First-principles data

## α-cristobalite SiO2(101) with 4.9 single silanols per nm², V atom (in Cl2HOV; bonded to O and 2 Cl, and to 2 O of the surface) of the adsorbed product of the step O-VCl3* + H2O + H2O → O-VCl2(OH)* + HCl + H2O (earlier: VCl4 binds at O-H and loses Cl as HCl), coverage 0.61 per nm²
r²SCAN ΔSCF on r²SCAN+rVV10 geometries results
remark: not checked against measurements; the product may have lower forms; less sure, as electrons probably drifted into a level that the hole pulls down; about the mean of a spin-split line; less sure for a transition metal in a compound
ΔE_b(V 2p3/2) relative to the V site with bonds to O and 3 Cl in an isolated VOCl3 molecule: -1.66 eV
final-state component of the V 2p3/2 core-level shift (CLS) vs. V bonded to O and 3 Cl in gas-phase VOCl3: -0.84 eV

## 4H-SiC [P63mc], Cl on C's site next to vanadium (V, which isn't a vacancy) on Si's site, on the quasi-cubic site of C and the quasi-cubic site of Si, net spin 3 μB at charge +1 and 2 μB at charge 0
DD-r²SCAN results
remark: the spin is unsure
generalised configuration coordinate offset ΔQ between the +1 and 0 charge states: 1.05 amu^½ Å
max. atomic displacement, +1/0: 0.13 Å